Calculations on Y3LaRb4Te8 [R-3m, rhombohedral] with r²SCAN+rVV10 yield an atomic volume of 37.7 Å^3/atom.
With r2SCAN meta-GGA, we obtain for Au6Sr2Ge3 [P-62m, hexagonal] an intraband plasma frequency of 3.80 eV, a root-mean-square Fermi velocity of 5.35 ×10⁵ m/s, a λ × ρ0 of 20.5 ×10⁻¹⁶ Ω m², a minimum plasma frequency of 3.17 eV, a Drude plasma energy (maximum over directions) of 4.82 eV and a ρ × λ (best axis) of 13.8 ×10⁻¹⁶ Ω m².